DFT results

crystal & theory & remark & result \\
\hline
tetragonal MgAs4(100)/monoclinic Ba2TiO4(10-1) & r2SCAN+rVV10 & - & work of separation 0.80 J/m²; shortest distance across 1.86 Å; interface dipole 1.22 eV \\
α-MoB-type WB(110) covered by Au(111) & r2SCAN+rVV10 & - & work of separation 2.70 J/m²; spacing 1.82 Å \\
Zr3Au/Ga2AsP(001) & r2SCAN & - & interface energy -0.28 J/m² \\
orthorhombic W2C(101)/trigonal CaZn2As2(0001) & r2SCAN+rVV10 & - & shortest distance across 2.20 Å; interface dipole 0.07 eV \\
Pa-3 CuS2(110) on R3c BiFeO3(11-20) & r2SCAN+rVV10 & - & shortest distance across 1.90 Å; interface dipole 0.00 eV \\
Si0.71875Ge0.28125/Si0.875Ge0.0625Sn0.0625 on Si(001) & HSE06 + spin-orbit coupling & - & electron barrier from the first layer into the second -0.091 eV; hole barrier from the first layer into the second -0.002 eV; calculated first layer's gap 0.915 eV; calculated second layer's gap 0.822 eV \\
cubic SrSe(100)/trigonal Mg3Nb6O11(01-12) & r2SCAN+rVV10 & - & work of separation 0.97 J/m²; shortest distance across 2.25 Å; interface dipole -1.07 eV \\
Yb/AlGaAs2(001) & r2SCAN with HSE06 band edges & this method failed a lab check: a barrier's change between two contacts on one III–V crystal; this method failed a lab check: a barrier's change between two nitrides or other such compounds on Si or Ge & electron barrier 0.14 eV; hole barrier 1.60 eV \\
ZrC on InGaAs2(110) & r2SCAN & - & interface energy 0.46 J/m² \\
PtSi on 3C-SiC(001) & r2SCAN with HSE06 band edges & this method failed its lab check & electron barrier 0.70 eV; hole barrier 1.52 eV \\
Au2Ga/ZnO(10-10) & r2SCAN with HSE06 band edges & this method failed its lab check & electron barrier -0.06 eV; hole barrier 2.56 eV \\
interface between largely disordered AgZn and amorphous Al2O3, with 4.5 interfacial O atoms per nm² & r2SCAN with HSE06 band edges & a learned potential made the glass; doubtful & hole barrier 3.096 eV \\
tetragonal TiAl3(101) deposited on cubic InSb(110) & r2SCAN+rVV10 with HSE06 band edges & this method failed a lab check: a barrier's change between two metals on one substrate & electron barrier -0.26 eV; hole barrier 0.35 eV \\
W(100) (Im-3m)/SiO2(001) (P4_12_12) & r2SCAN+rVV10 & - & shortest distance across 2.02 Å \\
hexagonal Pt2Si3(0001) deposited on hexagonal MoSe2(0001) & r2SCAN+rVV10 with HSE06 band edges & this method failed a lab check: a barrier's change between two metals on one substrate & electron barrier 0.30 eV; hole barrier 1.10 eV \\
GeO2(110) (rutile type) covered by Ir(001) & r2SCAN+rVV10 with HSE06 band edges & - & electron barrier 1.07 eV \\